Computed values

At the r2SCAN+U shifted to the HSE06 gap level, NaBaCeCl6 (space group P-31c) shows a refractive index for 589 nm light polarised normal to the c axis of 1.59 and an index of refraction for c-polarized light (589 nm) of 1.58.